We ran DFT (r2SCAN) on Mo_Ni at the Σ3 (111)[1-10] STGB in CsCl-type NiAl (Ni substitutional site, 2.6 Å off the boundary plane, 1 solute/0.57 nm²) (remark: not checked against measurements) and found that its bulk-to-segregation-site energy difference for the solute, substitutional in bulk NiAl as reference (negative = exothermic segregation) is -0.39 eV.